Calculated properties

DFT-PBE predicts that a 2D sheet of zinc dichloride (in-plane strain: -2%, biaxial) has a conduction band minimum below the vacuum level of 3.2 eV.

DFT-PBE gives a 2D sheet of S4 Sn1 Zr1 a conduction band minimum below the vacuum level of 6.3 eV.

DFT-HSE06 predicts that a 2D sheet of germanium monosulfide has a conduction band minimum below the vacuum level of 2.9 eV.

AM05 gives a 2D sheet of Bi1 Ge1 Sb1 Te4 (remark: doubtful) a conduction band minimum below the vacuum level of 4.7 eV.

DFT-HSE06 gives a 2D sheet of Bi2 Cd1 Te4 (lattice parameters set to MnBi2Te4 values) a conduction band minimum below the vacuum level of 4.2 eV.

PBE+D3(BJ) predicts that a sheet of MgZnPI (remark: doubtful) has a conduction band minimum below the vacuum level of 2.2 eV.

WC gives a 2D sheet of Sb1 Sc1 Se2 Te1 (remark: doubtful) a conduction band minimum below the vacuum level of 4.8 eV.

DFT-HSE06 predicts that a sheet of CdSnI4 (on the lattice of PbSnI4) has a conduction band minimum below the vacuum level of 3.8 eV.

DFT-PBE predicts that a 2D sheet of Sb1 Sc1 Sn1 Te4 (remark: doubtful) has a conduction band minimum below the vacuum level of 3.9 eV.

HSE06@PBE gives a sheet of InTe a conduction band minimum below the vacuum level of 3.9 eV.

WC predicts that a 2D sheet of ordered GaSe0.75S0.25 (remark: doubtful) has a conduction band minimum below the vacuum level of 3.9 eV.

DFT (LDA) predicts that a 2D sheet of cadmium(II) bromide has a conduction band minimum below the vacuum level of 4.2 eV.

DFT-PBE gives a 2D sheet of Bi1 Br4 Li1 (in-plane strain: +0.5%, biaxial) a conduction band minimum below the vacuum level of 4.6 eV.

DFT-HSE06 predicts that a 2D sheet of Al1 Ge2 S5 Sb1 (remark: doubtful) has a conduction band minimum below the vacuum level of 4.0 eV.

DFT-PBEsol gives a 2D sheet of tungsten telluride a conduction band minimum below the vacuum level of 3.5 eV.

HSEsol gives a 2D sheet of Bi1 Sc1 Se1 Te2 (uniaxial strain of +4.8% parallel to the shortest primitive vector, no Poisson relaxation) a conduction band minimum below the vacuum level of 4.7 eV.